Simulation summary

According to r2SCAN+rVV10, InSbSeSn [R3m, no. 160] has a bulk modulus B_0 of 34 GPa.
According to r2SCAN, NdTeF [P4/nmm] has a bulk modulus B_0 of 76 GPa.